Relaxed structures from a DFT study of these cases:
- a 2-atom Nb cluster on hydroxylated α-Al2O3(0001), with 15.3 bridging OH per nm²
- a single Nb adatom on hydroxylated α-Al2O3(0001), with 15.3 bridging OH per nm²
- a 3-atom Nb cluster on hydroxylated α-Al2O3(0001), with 15.3 bridging OH per nm²
- a 4-atom Nb cluster on hydroxylated α-Al2O3(0001), with 15.3 bridging OH per nm²
- a 5-atom Nb cluster on hydroxylated α-Al2O3(0001), with 15.3 bridging OH per nm²
- a 6-atom Nb cluster on hydroxylated α-Al2O3(0001), with 15.3 bridging OH per nm²

They can include metastable forms and reference structures, such as a clean host or a free molecule. Learned potentials proposed many of the starting structures, and made any amorphous part.

A slab (Al49H21Nb6O84, net moment 2 μB), relaxed in r2SCAN+rVV10 with the first 35 atoms held:
160
Lattice="12.5758 0 0 -6.2879 10.891 0 0 0 26" pbc="T T F"
Al 0.001 0 2
Al 8.085 1.556 2
Al 3.594 3.112 2
Al -0.897 4.668 2
Al 7.187 6.224 2
Al 2.696 7.78 2
Al -1.796 9.336 2
O 11.002 0.59 2.137
O 1.299 1.069 2.137
O 3.871 1.453 2.137
O 6.511 2.146 2.137
O 9.383 2.625 2.137
O -0.621 3.009 2.137
O 2.019 3.702 2.137
O 4.892 4.181 2.137
O 7.464 4.565 2.137
O -2.472 5.258 2.137
O 0.401 5.737 2.137
O 2.972 6.121 2.137
O 5.612 6.814 2.137
O -4.091 7.293 2.137
O -1.519 7.677 2.137
O 1.121 8.369 2.137
O 3.994 8.848 2.137
O 6.565 9.233 2.137
O -3.37 9.925 2.137
O -0.498 10.404 2.137
O 2.074 10.788 2.137
Al 5.39 1.038 3.002
Al 0.899 2.594 3.002
Al 8.984 4.149 3.002
Al 4.492 5.705 3.002
Al 0.001 7.261 3.002
Al -4.49 8.817 3.002
Al 3.594 10.373 3.002
Al 2.697 0.52 3.283
Al 10.78 2.074 3.279
Al 6.288 3.63 3.281
Al 1.799 5.187 3.282
Al -2.694 6.744 3.28
Al 5.389 8.298 3.279
Al 0.898 9.854 3.283
O 4.276 0.064 4.284
O 6.789 0.56 4.28
O 9.597 0.935 4.279
O -0.215 1.621 4.28
O 2.299 2.114 4.279
O 5.108 2.487 4.279
O 7.87 3.177 4.279
O 10.382 3.673 4.28
O 0.615 4.044 4.278
O 3.377 4.734 4.278
O 5.892 5.228 4.274
O 8.703 5.602 4.28
O -1.117 6.289 4.285
O 1.396 6.781 4.281
O 4.206 7.156 4.278
O 6.972 7.848 4.272
O -3.089 8.34 4.278
O -0.285 8.709 4.285
O 2.477 9.4 4.28
O 4.992 9.893 4.276
O -4.774 10.267 4.281
Al 8.084 1.557 5.148
Al -0.895 4.667 5.141
Al 7.186 6.227 5.138
Al 3.597 3.112 5.157
Al 2.693 7.775 5.156
Al -1.794 9.333 5.159
Al 6.288 10.889 5.152
Al 5.39 1.039 5.618
Al 0.906 2.588 5.613
Al 8.983 4.154 5.608
Al 4.489 5.707 5.613
Al -0.003 7.261 5.623
Al -4.491 8.825 5.604
Al 3.588 10.37 5.607
O 8.36 0.121 6.46
O 11.186 0.475 6.456
O 1.115 0.955 6.467
O 3.873 1.675 6.468
O 6.699 2.038 6.479
O 9.198 2.527 6.47
O -0.627 3.227 6.457
O 2.205 3.586 6.467
O 4.7 4.071 6.451
O 7.465 4.776 6.454
O -2.287 5.142 6.49
O 0.218 5.627 6.472
O 2.972 6.345 6.466
O 5.806 6.714 6.451
O 8.301 7.201 6.455
O -1.521 7.888 6.49
O 1.305 8.254 6.473
O 3.8 8.74 6.46
O 6.56 9.449 6.464
O -3.181 9.806 6.476
O -0.675 10.296 6.469
Al 2.703 0.517 7.399
Al 10.779 2.058 7.371
Al 6.263 3.636 7.395
Al 1.819 5.181 7.403
Al -2.719 6.744 7.407
Al 5.366 8.296 7.376
Al 0.908 9.849 7.403
Al 12.554 0.024 7.726
Al 8.074 1.557 7.715
Al 3.576 3.122 7.737
Al -0.876 4.664 7.69
Al 7.183 6.223 7.69
Al 2.671 7.793 7.737
Al -1.796 9.371 7.732
H 8.413 3.741 8.539
O 6.03 5.129 8.541
H 7.443 8.549 8.465
O 6.955 0.45 8.623
O 9.62 1.122 8.561
O -0.423 1.556 8.603
O 2.436 1.993 8.603
H 0.342 2.156 8.64
O 5.121 2.679 8.591
O -2.021 3.587 8.647
O 0.641 4.201 8.559
O 3.181 4.652 8.62
O 8.677 5.902 8.625
O 1.541 6.663 8.614
O 4.227 7.33 8.562
O 6.812 7.812 8.61
O -0.264 8.883 8.583
O 2.281 9.322 8.623
O 5.132 9.783 8.585
O -4.767 10.407 8.558
O -2.216 10.888 8.621
H 4.805 0.632 8.682
O 7.697 3.092 8.653
H 3.949 5.249 8.651
O -1.332 6.136 8.679
O -2.877 8.242 8.679
H 3.04 9.929 8.657
H -0.577 6.744 8.791
H -1.629 3.165 9.432
H 7.334 0.165 9.46
H 9.744 1.364 9.489
H 2.768 1.738 9.467
H 5.282 2.992 9.494
H 0.781 4.378 9.49
H 6.267 4.901 9.466
H 1.886 6.393 9.468
H 4.412 7.503 9.487
H -2.369 7.963 9.464
H -0.109 9.136 9.494
H 5.402 9.562 9.479
H -4.578 10.563 9.486
Nb -2.871 5.159 10.362
Nb 8.154 7.149 10.484
H 6.259 3.944 10.868
Nb 8.108 3.217 11.117
Nb 7.222 5.244 12.017
Nb -3.06 6.66 12.708
Nb 9.648 4.41 12.945

A slab (Al49H21Nb6O84), relaxed in PBEsol with the first 35 atoms held:
160
Lattice="12.5758 0 0 -6.2879 10.891 0 0 0 26" pbc="T T F"
Al 0.001 0 2
Al 8.085 1.556 2
Al 3.594 3.112 2
Al -0.897 4.668 2
Al 7.187 6.224 2
Al 2.696 7.78 2
Al -1.796 9.336 2
O 11.002 0.59 2.137
O 1.299 1.069 2.137
O 3.871 1.453 2.137
O 6.511 2.146 2.137
O 9.383 2.625 2.137
O -0.621 3.009 2.137
O 2.019 3.702 2.137
O 4.892 4.181 2.137
O 7.464 4.565 2.137
O -2.472 5.258 2.137
O 0.401 5.737 2.137
O 2.972 6.121 2.137
O 5.612 6.814 2.137
O -4.091 7.293 2.137
O -1.519 7.677 2.137
O 1.121 8.369 2.137
O 3.994 8.848 2.137
O 6.565 9.233 2.137
O -3.37 9.925 2.137
O -0.498 10.404 2.137
O 2.074 10.788 2.137
Al 5.39 1.038 3.002
Al 0.899 2.594 3.002
Al 8.984 4.149 3.002
Al 4.492 5.705 3.002
Al 0.001 7.261 3.002
Al -4.49 8.817 3.002
Al 3.594 10.373 3.002
Al 2.694 0.521 3.292
Al 10.781 2.074 3.292
Al 6.289 3.632 3.295
Al 1.798 5.186 3.294
Al -2.695 6.741 3.292
Al 5.391 8.297 3.296
Al 0.9 9.857 3.289
O 4.269 0.072 4.282
O 6.788 0.56 4.283
O 9.602 0.932 4.286
O -0.214 1.619 4.29
O 2.299 2.112 4.292
O 5.103 2.491 4.291
O 7.87 3.181 4.288
O 10.383 3.666 4.284
O 0.619 4.042 4.287
O 3.373 4.739 4.297
O 5.887 5.225 4.29
O 8.703 5.602 4.29
O -1.113 6.289 4.288
O 1.398 6.782 4.29
O 4.207 7.155 4.296
O 6.97 7.845 4.293
O -3.095 8.339 4.287
O -0.279 8.711 4.285
O 2.479 9.403 4.286
O 4.991 9.889 4.288
O -4.769 10.265 4.294
Al -1.795 9.34 5.141
Al 8.088 1.558 5.167
Al 3.592 3.114 5.177
Al -0.895 4.662 5.157
Al 7.186 6.22 5.171
Al 2.694 7.783 5.161
Al 6.289 10.884 5.171
Al 5.389 1.057 5.618
Al 0.9 2.584 5.624
Al 8.98 4.143 5.625
Al 4.485 5.705 5.636
Al -0.001 7.258 5.618
Al -4.494 8.819 5.63
Al 3.597 10.374 5.617
O 8.364 0.119 6.471
O 11.192 0.468 6.486
O 1.117 0.951 6.483
O 3.874 1.665 6.504
O 6.702 2.05 6.471
O 9.204 2.511 6.483
O -0.618 3.221 6.479
O 2.206 3.579 6.49
O 4.704 4.073 6.49
O 7.468 4.799 6.484
O -2.28 5.133 6.476
O 0.223 5.627 6.483
O 2.947 6.344 6.502
O 5.794 6.703 6.493
O 8.306 7.195 6.495
O -1.535 7.888 6.461
O 1.313 8.277 6.481
O 3.801 8.742 6.492
O 6.559 9.448 6.484
O -3.171 9.818 6.506
O -0.697 10.306 6.451
Al 2.691 0.522 7.414
Al 10.784 2.052 7.423
Al 6.297 3.642 7.425
Al 1.795 5.161 7.424
Al -2.696 6.709 7.402
Al 5.38 8.288 7.431
Al 0.889 9.895 7.377
Al -0.914 4.637 7.737
Al 2.673 7.792 7.742
Al -1.779 9.324 7.7
Al -0.005 0.01 7.763
Al 8.062 1.592 7.761
Al 3.582 3.142 7.778
Al 7.171 6.251 7.766
H 0.514 7.019 8.454
O -0.212 8.887 8.509
H 3.105 10.056 8.54
O 6.898 0.462 8.567
H 4.976 0.579 8.623
O 9.606 1.061 8.578
O 2.444 1.981 8.62
O 5.127 2.656 8.599
O 10.52 3.529 8.634
O 0.629 4.206 8.61
O 3.146 4.681 8.649
O 6.033 5.125 8.64
O 8.713 5.78 8.619
O -1.26 6.201 8.561
O 4.189 7.296 8.603
H 7.464 8.492 8.598
O 5.136 9.777 8.638
O -4.725 10.403 8.58
O -0.411 1.537 8.653
H 0.349 2.165 8.68
O 7.669 3.118 8.655
H 8.432 3.743 8.694
H 3.888 5.33 8.706
O 1.446 6.755 8.706
O 6.771 7.792 8.655
O -2.848 8.201 8.71
O 2.369 9.391 8.671
O -2.099 10.859 8.741
H -2.134 7.882 9.391
H 7.044 0.201 9.523
H 9.73 1.218 9.528
H 2.653 1.74 9.538
H 5.334 2.834 9.528
H -1.685 3.229 9.481
H 0.803 4.547 9.502
H 6.416 4.837 9.485
H 8.869 6.09 9.539
H -1.372 6.283 9.55
H -0.11 9.136 9.489
H 5.474 9.489 9.504
H -4.512 10.49 9.547
H 4.241 7.528 9.552
Nb 0.979 7.44 10.901
Nb 2.301 9.26 10.91
Nb -3.375 8.545 10.965
Nb -1.967 10.304 10.952
Nb -1.303 7.801 11.899
Nb 0.269 9.861 11.979

A slab (Al49H21Nb6O84), relaxed in rev-vdW-DF2 with the first 35 atoms held:
160
Lattice="12.5758 0 0 -6.2879 10.891 0 0 0 26" pbc="T T F"
Al 0.001 0 2
Al 8.085 1.556 2
Al 3.594 3.112 2
Al -0.897 4.668 2
Al 7.187 6.224 2
Al 2.696 7.78 2
Al -1.796 9.336 2
O 11.002 0.59 2.137
O 1.299 1.069 2.137
O 3.871 1.453 2.137
O 6.511 2.146 2.137
O 9.383 2.625 2.137
O -0.621 3.009 2.137
O 2.019 3.702 2.137
O 4.892 4.181 2.137
O 7.464 4.565 2.137
O -2.472 5.258 2.137
O 0.401 5.737 2.137
O 2.972 6.121 2.137
O 5.612 6.814 2.137
O -4.091 7.293 2.137
O -1.519 7.677 2.137
O 1.121 8.369 2.137
O 3.994 8.848 2.137
O 6.565 9.233 2.137
O -3.37 9.925 2.137
O -0.498 10.404 2.137
O 2.074 10.788 2.137
Al 5.39 1.038 3.002
Al 0.899 2.594 3.002
Al 8.984 4.149 3.002
Al 4.492 5.705 3.002
Al 0.001 7.261 3.002
Al -4.49 8.817 3.002
Al 3.594 10.373 3.002
Al 2.695 0.52 3.3
Al 10.78 2.074 3.301
Al 6.289 3.632 3.303
Al 1.798 5.186 3.302
Al -2.695 6.741 3.3
Al 5.391 8.297 3.303
Al 0.9 9.856 3.297
O 4.269 0.07 4.293
O 6.789 0.56 4.294
O 9.601 0.933 4.296
O -0.215 1.619 4.3
O 2.3 2.112 4.301
O 5.103 2.491 4.302
O 7.869 3.18 4.298
O 10.384 3.666 4.294
O 0.618 4.044 4.298
O 3.373 4.737 4.307
O 5.889 5.224 4.299
O 8.702 5.604 4.3
O -1.114 6.288 4.297
O 1.399 6.782 4.3
O 4.207 7.156 4.306
O 6.969 7.844 4.302
O -3.093 8.339 4.297
O -0.279 8.713 4.295
O 2.479 9.402 4.296
O 4.993 9.889 4.298
O -4.77 10.267 4.303
Al 8.088 1.557 5.182
Al 3.591 3.114 5.192
Al -0.896 4.662 5.172
Al 7.185 6.22 5.184
Al 2.695 7.783 5.176
Al -1.794 9.339 5.157
Al 6.289 10.886 5.184
Al 5.389 1.055 5.635
Al 0.9 2.586 5.641
Al 8.979 4.143 5.642
Al 0 7.258 5.635
Al -4.493 8.819 5.645
Al 3.598 10.374 5.633
Al 4.485 5.704 5.652
O 8.365 0.117 6.492
O 11.191 0.472 6.505
O 1.118 0.954 6.503
O 3.873 1.662 6.526
O 6.7 2.048 6.493
O 9.206 2.514 6.504
O -0.619 3.221 6.502
O 2.205 3.583 6.511
O 4.706 4.072 6.512
O 7.466 4.795 6.505
O -2.282 5.136 6.497
O 0.223 5.628 6.505
O 2.95 6.342 6.523
O 5.793 6.703 6.51
O 8.307 7.194 6.513
O -1.533 7.887 6.484
O 1.313 8.277 6.502
O 3.805 8.742 6.512
O 6.56 9.447 6.504
O -3.175 9.818 6.527
O -0.695 10.306 6.475
Al 2.688 0.521 7.441
Al -2.697 6.713 7.427
Al 0.89 9.892 7.404
Al 10.784 2.055 7.45
Al 6.296 3.638 7.453
Al 1.795 5.165 7.453
Al 5.384 8.288 7.454
Al -1.783 9.326 7.729
Al -0.007 0.011 7.786
Al 8.065 1.591 7.787
Al 3.581 3.141 7.803
Al -0.913 4.641 7.763
Al 7.17 6.247 7.789
Al 2.677 7.789 7.769
H 0.53 7.035 8.499
O -0.215 8.886 8.544
O 6.906 0.46 8.599
O 9.608 1.069 8.612
O 2.441 1.985 8.65
O 5.124 2.652 8.633
O 0.629 4.207 8.639
O 8.711 5.778 8.646
O -1.262 6.203 8.596
O 4.196 7.296 8.627
H 7.476 8.472 8.645
H 3.113 10.032 8.578
O -4.731 10.405 8.611
H 4.951 0.588 8.664
O -0.41 1.535 8.684
H 0.346 2.161 8.726
O 7.669 3.113 8.687
O 10.518 3.538 8.665
H 8.427 3.738 8.74
O 3.148 4.677 8.684
O 6.026 5.127 8.668
O 1.456 6.754 8.736
O 6.773 7.785 8.683
O -2.861 8.207 8.736
O 2.37 9.381 8.706
O 5.133 9.779 8.664
H 3.892 5.318 8.75
O -2.108 10.856 8.773
H -2.177 7.896 9.43
H -1.714 3.259 9.53
H 0.803 4.518 9.542
H 6.375 4.864 9.535
H -0.114 9.123 9.518
H 5.448 9.518 9.546
H 7.05 0.22 9.554
H 9.736 1.23 9.561
H 2.634 1.767 9.576
H 5.32 2.832 9.564
H 8.85 6.062 9.573
H -1.393 6.25 9.579
H 4.276 7.496 9.579
H -4.552 10.522 9.576
Nb 0.992 7.42 10.989
Nb 2.327 9.248 10.981
Nb -1.98 10.314 11.027
Nb -3.41 8.558 11.085
Nb -1.314 7.794 11.996
Nb 0.279 9.865 12.065

A slab (Al49H21Nb6O84, net moment 2 μB), relaxed in PBEsol with the first 35 atoms held:
160
Lattice="12.5758 0 0 -6.2879 10.891 0 0 0 26" pbc="T T F"
Al 0.001 0 2
Al 8.085 1.556 2
Al 3.594 3.112 2
Al -0.897 4.668 2
Al 7.187 6.224 2
Al 2.696 7.78 2
Al -1.796 9.336 2
O 11.002 0.59 2.137
O 1.299 1.069 2.137
O 3.871 1.453 2.137
O 6.511 2.146 2.137
O 9.383 2.625 2.137
O -0.621 3.009 2.137
O 2.019 3.702 2.137
O 4.892 4.181 2.137
O 7.464 4.565 2.137
O -2.472 5.258 2.137
O 0.401 5.737 2.137
O 2.972 6.121 2.137
O 5.612 6.814 2.137
O -4.091 7.293 2.137
O -1.519 7.677 2.137
O 1.121 8.369 2.137
O 3.994 8.848 2.137
O 6.565 9.233 2.137
O -3.37 9.925 2.137
O -0.498 10.404 2.137
O 2.074 10.788 2.137
Al 5.39 1.038 3.002
Al 0.899 2.594 3.002
Al 8.984 4.149 3.002
Al 4.492 5.705 3.002
Al 0.001 7.261 3.002
Al -4.49 8.817 3.002
Al 3.594 10.373 3.002
Al 2.696 0.517 3.287
Al 10.778 2.078 3.292
Al 6.29 3.629 3.292
Al 1.796 5.19 3.295
Al -2.692 6.741 3.295
Al 5.388 8.299 3.293
Al 0.899 9.853 3.296
O 4.279 0.061 4.286
O 6.786 0.555 4.293
O 9.596 0.94 4.291
O -0.222 1.628 4.275
O 2.298 2.11 4.276
O 5.108 2.487 4.286
O 7.866 3.181 4.296
O 10.38 3.673 4.293
O 0.613 4.048 4.284
O 3.383 4.738 4.284
O 5.889 5.221 4.293
O 8.698 5.595 4.289
O -1.113 6.295 4.297
O 1.402 6.786 4.294
O 4.212 7.16 4.293
O 6.967 7.843 4.288
O -3.095 8.33 4.288
O -0.278 8.715 4.298
O 2.477 9.407 4.296
O 4.983 9.897 4.285
O -4.775 10.261 4.278
Al 12.571 0.003 5.136
Al 3.591 3.11 5.149
Al 8.082 1.558 5.175
Al -0.898 4.674 5.18
Al 7.185 6.22 5.16
Al 2.698 7.787 5.178
Al -1.797 9.327 5.168
Al 5.393 1.026 5.616
Al 0.893 2.607 5.607
Al 8.986 4.159 5.628
Al 4.49 5.702 5.623
Al 0.01 7.265 5.644
Al -4.502 8.801 5.618
Al 3.587 10.387 5.632
O 1.09 0.954 6.427
O 2.221 3.597 6.437
O 8.365 0.134 6.491
O 11.177 0.516 6.49
O 3.869 1.643 6.471
O 6.691 2.03 6.484
O 9.193 2.538 6.504
O -0.614 3.237 6.483
O 4.703 4.053 6.49
O 7.451 4.779 6.507
O -2.286 5.152 6.498
O 0.238 5.628 6.49
O 2.985 6.34 6.489
O 5.792 6.699 6.493
O 8.3 7.157 6.471
O -1.514 7.907 6.497
O 1.311 8.266 6.513
O 3.803 8.758 6.502
O 6.531 9.452 6.455
O -3.179 9.814 6.457
O -0.697 10.311 6.519
Al 2.661 0.493 7.346
Al 10.781 2.138 7.437
Al 6.266 3.598 7.384
Al 1.837 5.175 7.429
Al -2.68 6.738 7.435
Al 5.379 8.311 7.432
Al 0.903 9.88 7.45
Al 12.548 0.032 7.695
Al 3.534 3.058 7.724
Al 7.172 6.239 7.732
Al 8.117 1.575 7.775
Al -0.846 4.708 7.781
Al 2.693 7.774 7.773
Al -1.804 9.341 7.764
H -4.698 9.38 8.422
O 2.359 1.944 8.481
H 0.46 2.213 8.516
O -4.775 10.371 8.503
O 9.674 1.144 8.609
O -0.311 1.589 8.649
O 5.083 2.528 8.618
O 0.695 4.19 8.561
O 5.941 5.135 8.645
O -1.331 6.214 8.648
O 6.807 7.803 8.551
O -2.984 8.224 8.555
O 2.345 9.364 8.602
H 4.206 10.163 8.638
O 7.012 0.455 8.683
H 6.184 0.976 8.733
O 7.581 3.103 8.66
O -1.932 3.57 8.694
H 8.174 3.88 8.74
O 3.205 4.574 8.664
H 4.08 5.02 8.669
O 8.679 5.693 8.67
O 1.584 6.641 8.656
O 4.233 7.464 8.679
O -0.273 8.922 8.661
O 5.149 9.844 8.687
H 9.838 4.099 8.849
H -0.624 6.885 8.775
O -2.344 10.798 8.777
H 4.479 0.72 8.912
H 4.643 6.619 8.934
H 2.259 1.841 9.501
H 5.151 2.855 9.532
H 0.868 4.109 9.518
H 6.288 4.877 9.518
H 8.79 6.115 9.548
H 1.931 6.321 9.505
H 6.815 7.984 9.548
H -3.2 8.21 9.522
H -0.239 9.339 9.537
H 2.079 9.378 9.533
H 9.777 1.343 9.56
Nb -4.098 10.647 10.643
Nb -0.258 1.328 10.932
Nb 5.644 9.95 10.974
Nb 1.903 1.876 11.964
Nb -4.967 8.758 11.956
Nb -5.251 10.849 13.11

A slab (Al49H21Nb6O84, net moment 2 μB), relaxed in rev-vdW-DF2 with the first 35 atoms held:
160
Lattice="12.5758 0 0 -6.2879 10.891 0 0 0 26" pbc="T T F"
Al 0.001 0 2
Al 8.085 1.556 2
Al 3.594 3.112 2
Al -0.897 4.668 2
Al 7.187 6.224 2
Al 2.696 7.78 2
Al -1.796 9.336 2
O 11.002 0.59 2.137
O 1.299 1.069 2.137
O 3.871 1.453 2.137
O 6.511 2.146 2.137
O 9.383 2.625 2.137
O -0.621 3.009 2.137
O 2.019 3.702 2.137
O 4.892 4.181 2.137
O 7.464 4.565 2.137
O -2.472 5.258 2.137
O 0.401 5.737 2.137
O 2.972 6.121 2.137
O 5.612 6.814 2.137
O -4.091 7.293 2.137
O -1.519 7.677 2.137
O 1.121 8.369 2.137
O 3.994 8.848 2.137
O 6.565 9.233 2.137
O -3.37 9.925 2.137
O -0.498 10.404 2.137
O 2.074 10.788 2.137
Al 5.39 1.038 3.002
Al 0.899 2.594 3.002
Al 8.984 4.149 3.002
Al 4.492 5.705 3.002
Al 0.001 7.261 3.002
Al -4.49 8.817 3.002
Al 3.594 10.373 3.002
Al 2.696 0.517 3.295
Al 10.778 2.078 3.3
Al 6.29 3.629 3.3
Al 1.797 5.189 3.303
Al -2.692 6.741 3.303
Al 5.388 8.298 3.301
Al 0.899 9.854 3.304
O 4.277 0.06 4.297
O 6.788 0.556 4.302
O 9.596 0.941 4.301
O -0.222 1.627 4.286
O 2.3 2.109 4.286
O 5.108 2.488 4.296
O 7.866 3.18 4.306
O 10.382 3.673 4.303
O 0.613 4.048 4.295
O 3.382 4.737 4.295
O 5.892 5.221 4.303
O 8.699 5.597 4.3
O -1.114 6.293 4.306
O 1.404 6.785 4.304
O 4.212 7.16 4.304
O 6.966 7.841 4.299
O -3.093 8.33 4.298
O -0.279 8.717 4.307
O 2.477 9.406 4.306
O 4.986 9.896 4.295
O -4.774 10.262 4.288
Al -0.003 0.003 5.152
Al 8.083 1.558 5.189
Al 3.591 3.11 5.164
Al -0.897 4.673 5.194
Al 7.186 6.219 5.177
Al 2.699 7.787 5.192
Al -1.797 9.327 5.181
Al 5.394 1.028 5.633
Al 0.894 2.604 5.624
Al 8.987 4.157 5.645
Al 4.491 5.702 5.64
Al -4.501 8.802 5.634
Al 3.588 10.386 5.648
Al 0.011 7.265 5.657
O 8.365 0.13 6.51
O 11.179 0.512 6.509
O 1.097 0.952 6.451
O 3.87 1.643 6.493
O 6.691 2.031 6.505
O 9.199 2.537 6.524
O -0.612 3.234 6.506
O 2.219 3.597 6.459
O 4.708 4.055 6.51
O 7.455 4.777 6.527
O -2.287 5.152 6.521
O 0.237 5.63 6.509
O 2.983 6.339 6.511
O 5.792 6.698 6.515
O 8.303 7.161 6.494
O -1.512 7.905 6.514
O 1.31 8.267 6.533
O 3.805 8.757 6.522
O 6.535 9.448 6.477
O -3.182 9.812 6.483
O -0.693 10.311 6.538
Al 2.665 0.494 7.382
Al 6.269 3.6 7.415
Al 10.786 2.131 7.463
Al 1.834 5.176 7.45
Al -2.678 6.739 7.456
Al 5.38 8.307 7.456
Al 0.903 9.879 7.474
Al 12.553 0.026 7.721
Al 8.119 1.571 7.799
Al 3.54 3.063 7.751
Al -0.849 4.708 7.807
Al 7.174 6.237 7.762
Al 2.689 7.775 7.8
Al -1.8 9.343 7.787
O 2.367 1.95 8.519
H -4.675 9.39 8.476
O 9.674 1.14 8.637
H 0.456 2.206 8.557
O 0.694 4.191 8.591
O 6.804 7.8 8.584
O -2.987 8.23 8.59
O 2.343 9.364 8.631
O -4.776 10.375 8.551
O 7.018 0.452 8.714
O -0.31 1.58 8.677
O 5.085 2.545 8.654
O 7.592 3.095 8.689
O -1.919 3.564 8.732
O 3.207 4.584 8.684
H 4.069 5.043 8.7
O 5.958 5.133 8.681
O 8.685 5.704 8.699
O -1.326 6.217 8.68
O 1.574 6.646 8.684
O 4.226 7.47 8.711
O -0.276 8.918 8.69
O 5.149 9.844 8.711
H 4.208 10.159 8.662
H 6.192 0.965 8.797
H 8.189 3.862 8.781
H -0.612 6.877 8.81
O -2.337 10.798 8.8
H 9.853 4.07 8.937
H 4.496 0.703 8.956
H 4.621 6.646 9.036
H 2.29 1.845 9.531
H 9.759 1.322 9.593
H 5.149 2.866 9.57
H 0.857 4.152 9.551
H 6.293 4.881 9.561
H 8.789 6.103 9.587
H 1.892 6.348 9.552
H 6.783 7.96 9.576
H -3.059 8.151 9.567
H -0.234 9.31 9.578
H 2.098 9.394 9.568
Nb -4.139 10.63 10.739
Nb -0.299 1.345 10.994
Nb 5.579 9.952 11.04
Nb 1.884 1.875 12.05
Nb 7.529 8.736 12.052
Nb -5.326 10.852 13.209
